r2SCAN meta-GGA run on ordered Ca2Mg0.5Zn0.5PAs [Cm] finished: ρ = 3.236 g/cm3, avg. NN distance r_NN = 2.673 Å, cell length a = 15.77 Å, lattice parameter b = 4.163 Å, lattice constant c = 7.219 Å, interaxial angle β in the conventional cell = 90.98 degrees
r2SCAN meta-GGA run on full-Heusler MnRh2Sb [Fm-3m] finished: ρ = 10.25 g/cm3, avg. NN distance r_NN = 2.720 Å, cell length a = 6.281 Å, mean distance between the rhodium site and the 8 closest atoms = 2.720 Å
GGA-PBEsol run on ordered NaSn0.5Ge0.5Br3 [R3] finished: ρ = 3.879 g/cm3, avg. NN distance r_NN = 2.822 Å, cell length a = 7.357 Å, lattice constant c = 19.64 Å, mean distance between the sodium site and the 6 closest atoms = 2.977 Å
r2SCAN meta-GGA run on ordered MgGe0.5Si0.5P2 [I-4] finished: ρ = 2.644 g/cm3, avg. NN distance r_NN = 2.335 Å, cell length a = 5.744 Å, lattice constant c = 10.40 Å, mean Mg–neighbor distance (4 nearest neighbors) = 2.542 Å
r2SCAN meta-GGA run on Zr6RuAlC4 [P-6m2] finished: ρ = 6.506 g/cm3, avg. NN distance r_NN = 2.399 Å, cell length a = 3.313 Å, lattice constant c = 19.42 Å, average distance from the Zr site to its first coordination shell = 2.324 Å
r2SCAN meta-GGA run on Pt3Ag [P4/mmm] finished: ρ = 18.29 g/cm3, avg. NN distance r_NN = 2.770 Å, cell length a = 2.770 Å, lattice constant c = 8.204 Å, mean distance between the silver site and the 12 closest atoms = 2.848 Å
r²SCAN+rVV10 run on MnTeF [P3m1] (remark: not the ground state) finished: ρ = 5.563 g/cm3, avg. NN distance r_NN = 2.384 Å, cell length a = 3.475 Å, lattice constant c = 5.752 Å, mean distance between the tellurium site and the 3 closest atoms = 2.815 Å
r2SCAN meta-GGA run on SnCGeSi5 [Pmm2] finished: ρ = 3.731 g/cm3, avg. NN distance r_NN = 2.203 Å, cell length a = 3.776 Å, lattice parameter b = 7.606 Å, lattice constant c = 5.326 Å, mean Sn–neighbor distance (4 nearest neighbors) = 2.515 Å
r2SCAN meta-GGA run on ZrZnIn [P6_3/mmc] finished: ρ = 7.757 g/cm3, avg. NN distance r_NN = 2.819 Å, cell length a = 4.768 Å, lattice constant c = 5.903 Å, mean distance between the zinc site and the 11 closest atoms = 2.991 Å
HSE06 hybrid DFT run on Ca3Lu4O9 [R32] finished: ρ = 6.897 g/cm3, avg. NN distance r_NN = 2.190 Å, cell length a = 5.721 Å, lattice constant c = 24.57 Å, average distance from the Ca site to its first coordination shell = 2.411 Å
r2SCAN meta-GGA run on MoV2N [P4/nmm] finished: ρ = 7.571 g/cm3, avg. NN distance r_NN = 2.186 Å, cell length a = 2.992 Å, lattice constant c = 10.38 Å, mean distance between the molybdenum site and the 5 closest atoms = 2.173 Å
r2SCAN meta-GGA run on Ta2W3Ru4 [P-3m1] finished: ρ = 15.64 g/cm3, avg. NN distance r_NN = 2.603 Å, cell length a = 4.437 Å, lattice constant c = 8.203 Å, mean distance between the ruthenium site and the 8 closest atoms = 2.750 Å
GGA-PBEsol run on BaPdTe [P-6m2] finished: ρ = 7.289 g/cm3, avg. NN distance r_NN = 2.958 Å, cell length a = 4.647 Å, lattice constant c = 4.524 Å, mean distance between the barium site and the 12 closest atoms = 3.509 Å
r2SCAN meta-GGA run on SiO2 [Pnma] finished: ρ = 3.958 g/cm3, avg. NN distance r_NN = 1.763 Å, cell length a = 8.669 Å, lattice parameter b = 2.670 Å, lattice constant c = 4.356 Å, mean distance between the silicon site and the 6 closest atoms = 1.782 Å [experiment: SiO2 (hexagonal): density 2650 kg/m³, or 2.65 g/cm³ (298 K)]
HSE06 hybrid DFT run on magnesium tantalate [C2/m] finished: ρ = 7.184 g/cm3, avg. NN distance r_NN = 1.878 Å, cell length a = 9.842 Å, lattice parameter b = 3.763 Å, lattice constant c = 6.669 Å, interaxial angle β in the conventional cell = 115.5 degrees
GGA-PBEsol run on Fe6Co4NiPt [C2/m] finished: ρ = 9.939 g/cm3, avg. NN distance r_NN = 2.433 Å, cell length a = 7.699 Å, lattice constant c = 6.028 Å, interaxial angle β in the conventional cell = 108.5 degrees, mean distance between the platinum site and the 12 closest atoms = 2.574 Å
r2SCAN meta-GGA run on IrSn2 [I4/mcm] finished: ρ = 11.98 g/cm3, avg. NN distance r_NN = 2.815 Å, cell length a = 6.446 Å, lattice constant c = 5.732 Å, mean distance between the iridium site and the 10 closest atoms = 2.825 Å
r²SCAN+rVV10 run on PbB2S2OF2 [Cm] finished: ρ = 4.664 g/cm3, avg. NN distance r_NN = 1.663 Å, cell length a = 5.689 Å, lattice parameter b = 8.569 Å, lattice constant c = 5.068 Å, interaxial angle β in the conventional cell = 90.86 degrees
r2SCAN meta-GGA run on copper(I) phosphate [P-43m] finished: ρ = 5.306 g/cm3, avg. NN distance r_NN = 1.754 Å, cell length a = 4.471 Å, mean distance between the oxygen site and the 4 closest atoms = 1.960 Å
r2SCAN meta-GGA run on Ru2Al2Ge [P-3m1] finished: ρ = 7.091 g/cm3, avg. NN distance r_NN = 2.506 Å, cell length a = 4.167 Å, lattice constant c = 5.119 Å, mean distance between the ruthenium site and the 11 closest atoms = 2.645 Å
r2SCAN meta-GGA run on Sr2PtGe [Amm2] finished: ρ = 6.433 g/cm3, avg. NN distance r_NN = 2.814 Å, cell length a = 4.544 Å, lattice parameter b = 4.785 Å, lattice constant c = 10.52 Å, mean distance between the platinum site and the 2 closest atoms = 2.486 Å
r2SCAN meta-GGA run on Bi2Pt [Fm-3m] finished: ρ = 12.85 g/cm3, avg. NN distance r_NN = 2.952 Å, cell length a = 6.817 Å, mean distance between the platinum site and the 8 closest atoms = 2.952 Å [experiment: Bi2Pt (pyrite, Pa-3): density 13.526 g/cm³ (298 K)]
r2SCAN meta-GGA run on SrCaCl4 [P4/mmm] finished: ρ = 2.784 g/cm3, avg. NN distance r_NN = 2.945 Å, mean Sr–neighbor distance (8 nearest neighbors) = 3.000 Å, mean Ca–neighbor distance (8 nearest neighbors) = 2.933 Å
r2SCAN meta-GGA run on BaGa2Sb [P4mm] finished: ρ = 5.525 g/cm3, avg. NN distance r_NN = 3.037 Å, cell length a = 4.339 Å, lattice constant c = 6.361 Å, mean distance between the gallium site and the 6 closest atoms = 3.006 Å
r2SCAN meta-GGA run on TaPt [R-3m] finished: ρ = 19.04 g/cm3, avg. NN distance r_NN = 2.851 Å, cell length a = 2.851 Å, lattice constant c = 13.98 Å, minimum pair distance r_min around Pt sites = 2.851 Å
r2SCAN meta-GGA run on RuPdSi2 [Fm-3m] finished: ρ = 8.293 g/cm3, avg. NN distance r_NN = 2.579 Å, cell length a = 5.955 Å, mean distance between the silicon site and the 8 closest atoms = 2.579 Å
r2SCAN meta-GGA run on Au2AgAl [P4/mmm] finished: ρ = 13.16 g/cm3, avg. NN distance r_NN = 2.739 Å, cell length a = 3.110 Å, lattice constant c = 6.900 Å, mean distance between the aluminum site and the 12 closest atoms = 2.822 Å
r2SCAN meta-GGA run on ordered AlP0.25As0.25Sb0.5 [P3m1] finished: ρ = 3.736 g/cm3, avg. NN distance r_NN = 2.504 Å, cell length a = 4.142 Å, lattice constant c = 13.68 Å, mean distance between the aluminum site and the 4 closest atoms = 2.549 Å
r2SCAN meta-GGA run on CSi3 [Pmmn] finished: ρ = 2.697 g/cm3, avg. NN distance r_NN = 1.929 Å, cell length a = 3.419 Å, lattice parameter b = 7.005 Å, lattice constant c = 4.950 Å, mean distance between the carbon site and the 4 closest atoms = 1.953 Å
r²SCAN+D3(BJ) run on ordered CdBr0.75Cl1.25 [Pm] finished: ρ = 4.528 g/cm3, avg. NN distance r_NN = 2.678 Å, cell length a = 6.731 Å, lattice parameter b = 3.900 Å, lattice constant c = 12.28 Å, interaxial angle β in the conventional cell = 99.63 degrees
r2SCAN meta-GGA run on Hf2AuAg3 [P4mm] finished: ρ = 13.22 g/cm3, avg. NN distance r_NN = 2.873 Å, cell length a = 3.524 Å, lattice constant c = 8.871 Å, mean distance between the hafnium site and the 10 closest atoms = 2.916 Å
r2SCAN meta-GGA run on WN2 [Fd-3m], +3.6% biaxial strain in the (001) plane finished: ρ = 4.467 g/cm3, avg. NN distance r_NN = 1.859 Å, shortest center-to-vertex distance in the W coordination polyhedron = 1.859 Å, largest W–ligand distance in the first coordination shell = 1.859 Å, lattice strain perpendicular to the (001) planes = -5.335 % [experiment: unstrained WN2 (hexagonal): density 7700 kg/m³]